Calculated properties

Ti3Co [P6_3/mmc], cell parameters taken from Ti3Ga; HSE; average DOS within approximately ±0.2 eV of the Fermi level 1.030 states/eV per atom
Sr3PbS4 [Pmmm]; r²SCAN; theoretical band gap 2.52 eV
Y2Pd2Ge [Immm], cell parameters taken from La2Pd2Ge; LDA; average DOS within approximately ±0.2 eV of the Fermi level 0.628 states/eV per atom
HfPbSe3Te [P3m1]; LDA; average DOS within approximately ±0.2 eV of the Fermi level 0.229 states/eV per atom
SrCu2Ag3 [R3m]; PBEsol+D3(BJ); average DOS within approximately ±0.4 eV of the Fermi level 0.433 states/eV per atom
SrMg2S3 [P-3m1], cell parameters taken from CaMg2S3; r²SCAN; ⟨d_NN⟩ 2.638 Å; Sr-site bond length averaged over the 6 nearest neighbours 2.867 Å
ordered Ta1.25Nb0.75Pt [I4mm]; HSE; speed of sound (longitudinal, polycrystalline) 4.515 km s⁻¹; isotropic aggregate V_S 2.162 km s⁻¹; Debye temperature from elastic wave velocities 281.1 K
Ca4MnFeN4 [Cm]; GGA-PBEsol (remark: not the ground state); magnetization M 0.29 μB/atom
LaZrNi2Ge2 [P-3m1]; r²SCAN; frequency of the lowest Γ-point optical mode (negative values denote imaginary frequencies) 31.78 cm⁻¹
IrNiCu [I4mm], cell parameters taken from CoNiCu; AM05; average DOS within approximately ±0.2 eV of the Fermi level 1.079 states/eV per atom; average Fermi velocity 3.039 10⁵ m/s
Ca2BiIO6 [R3]; SevenNet-0 (machine-learned potential) (remark: without LO-TO splitting); ω_max(Γ) 662 cm⁻¹
ordered Ba0.25Sr0.5Ca0.25Se [Cmmm]; r²SCAN; ΔE_f -2.35 eV/atom
LaAuCu2 [R3m]; GGA-PBEsol; bulk modulus 91 GPa
Ti3Mo2Pt [P4/mmm]; HSE; frequency of the lowest Γ-point optical mode (negative values denote imaginary frequencies) 59.75 cm⁻¹
ordered Mg0.25Zn0.25Cd0.5S0.25Te0.75 [Pm]; PET-MAD-S 1.6+D3(BJ) (machine-learned potential); ΔE_f -0.75 eV/atom
ditantalum silicide [P-3m1], -3% isotropic strain within the (10-10) plane; MACE-MPA-0 (machine-learned potential) (remark: without LO-TO splitting); ω_max(Γ) 406 cm⁻¹